## MnWP2 (P63/mmc)
LDA results
bulk modulus: 230 GPa

## Nb3VAu2 (C2/m, No. 12)
PET-OMAD-S (machine-learned potential) results
formation energy: -0.1 eV/atom

## HfInS2 (R-3m, No. 166)
PBEsol results
calculated band gap: 0.0 eV

## MnFe6Ge6 (P6/mmm)
PET-OMat-S (machine-learned potential) results
volume: 13 Å³/atom

## Re2SSe3 (P3m1)
r2SCAN+D3(BJ) results
remark: doubtful: the cell is unstable against strain in DFT
elastic constant C11: 6.34 GPa
elastic constant C12: 81.58 GPa
elastic constant C13: 12.85 GPa
elastic constant C33: 55.92 GPa
elastic constant C44: 17.82 GPa

## C12H12S4 (P21/c, No. 14), at 8 GPa
LDA results
remark: doubtful: the cell isn't fully relaxed
calculated smallest direct gap: 0.265 eV

## La2PbHfO6 (R3, No. 146)
r²SCAN results
formation energy: -3.3 eV/atom

## C2H10N2O5 (P21212)
DD-r2SCANH results
calculated band gap: 7.8 eV

## Ti10ON (P-1, No. 2), -1% uniaxial strain along [001]
PBEsol results
density of states within about 0.4 eV of the Fermi level: 0.870 states/eV per atom
energy relative to the unstrained cell: 0.892 meV/atom
uniaxial stress, positive in tension: -2.038 GPa

## Ta2Nb5 (I4/mmm)
OFR2 results
density of states within about 0.2 eV of the Fermi level: 1.474 states/eV per atom

## Y3ZrRh4 (P4/mmm, No. 123)
MS-B86bl results
remark: doubtful: the k-mesh, or the interpolation on it, may be too coarse
density of states within about 0.2 eV of the Fermi level: 0.499 states/eV per atom

## NiSi2 (Fm-3m), +1.5% biaxial strain in the (001) plane, other dimensions held
PBEsol results
lowest optical phonon at the zone centre (negative if imaginary): 290.8 cm⁻¹